DFT results

compound  case  functional  remark  free-to-bound emission linewidth at 0 K (electron capture in charge state 0) [eV]
4H-SiC  Ti-for-Si substitution neighboring a Mg-for-Si substitution, both defects at cubic (k) sites of the Si sublattice, net magnetic moment 2 μB when the charge is 0 and 1 μB when it is -1  r²SCAN  the spin is unsure; such values missed their lab check  0.33